rev-vdW-DF2 gives tin replacing one host atom in the outermost plane of the titanium (0001) surface (remark: magnetic, but relaxed without spin) a Sn height above the topmost atoms of the clean surface of 0.54 Å, an off-site displacement of Sn of 0.54 Å, a shortest Sn–Ti distance of 2.96 Å, a net Bader charge of Sn of -1.21 e and a maximum host-atom displacement of 0.11 Å.